Simulation summary

r²SCAN gives a vacancy on the O sublattice in hafnon (HfSiO4) (net spin moment: 1 μB for charge -1, 0 μB for charge -2) (remark: one charge is never the lowest (negative U); the spin is unsure; a lower electronic state was found; this method missed its lab check) a (-1/-2) double acceptor level above the valence band of 5.47 eV and a (-1/-2) double acceptor level below the conduction band of 0.52 eV.
harmonic transition-state theory on optB88-vdW//rev-vdW-DF2 gives SiBrI3_ads → SiBrI2_ads + I_ads on silicon-terminated TiSi2(111) with the C54 structure (remark: the same calculation in rev-vdW-DF2 missed its lab check on barriers) a log10(kf/s⁻¹) at 200 °C of 11.6, a log10(kf/s⁻¹) at 300 °C of 11.9, a log10(kf/s⁻¹) at 400 °C of 12.0, a log10 kb (s⁻¹ per site, unit coverages) at 300 °C of 1.1 and a log₁₀ of the surface reaction probability per collision from the gas phase at 300 °C of 0.0.
LAK on r2SCAN geometries predicts that an O atom (neighbours Zn at 1.97 Å (which has 4 O), In at 2.12 Å (6 O), In at 2.20 Å (4 O), In at 2.39 Å (6 O); 3.05 Å from the defect) at an O vacancy (charge +1; the missing O was bonded to 2 In and 1 Zn; nearest metals In at 1.6 Å, Zn at 2.1 Å, In at 2.5 Å, In at 2.6 Å and Zn at 2.7 Å) in amorphous In-Zn oxide (In:Zn = 5:1) (remark: a learned potential made the glass; it may ionize in a larger cell; this form is never the stable one in HSE06) has a local s spin magnetization inside the PAW sphere of 0.007 electrons and an α minus β p-electron population in the atom's PAW sphere of 0.069 electrons.
LAK ΔSCF on r2SCAN geometries predicts that an In atom (neighbours O at 2.01, 2.10 and 2.15 Å; H at 1.78 Å; nearest metal Ga at 3.17 Å; 1.78 Å from the defect) at an O vacancy holding two H (charge 0; as two H on metals; the missing O was bonded to 3 In and 1 Zn; nearest metals In at 2.1 Å, In at 2.3 Å, Zn at 2.3 Å, In at 2.4 Å and Zn at 2.9 Å) in InGaZnO4 with an amorphous structure (remark: not checked against measurements; a learned potential made the glass; includes a lasting rearrangement of the glass) has an EB(In 3d) − ⟨EB(In 3d, defect-free film)⟩ of 0.11 eV.
r2SCAN+rVV10 with spin–orbit coupling gives Ge_Mo in free-standing monolayer 2H-MoS2 (remark: such values missed their lab check) a (-1/-2) double acceptor level above the valence band of 1.79 eV, a (-1/-2) double acceptor level below the conduction band of -0.06 eV and a vacuum-aligned ε(-1/-2) of -4.34 eV.
r2SCAN (VASP) predicts that interstitial H at the intrinsic stacking fault on (111) in Ge (space group Fd-3m) (charge +1) (remark: not checked against measurements) has a ΔE_seg, most favourable site in the fault, negative values favouring segregation of -0.065 eV.
PW6B95-D3(BJ)//ωB97X-D3(BJ) predicts that the gas-phase protolysis InCl3 + CH3OH → In(CH3O)Cl2 + HCl has a ΔHr(T = 298 K) of 83.1 kJ mol⁻¹.
PW6B95-D3(BJ)//ωB97X-D3(BJ) predicts that the gas-phase reaction Hf(CH3O)(MeCp)2(CH3) + Si(OH)(NH2)3 → Hf(OSi(NH2)3)(MeCp)2(CH3) + CH3OH (second reactant: a molecular model of a silanol on nitride; surface modeled: silicon nitride) (remark: not checked against measurements) has an enthalpy barrier at 298 K with respect to the free reactants on the singlet potential energy surface of -10.5 kJ mol⁻¹.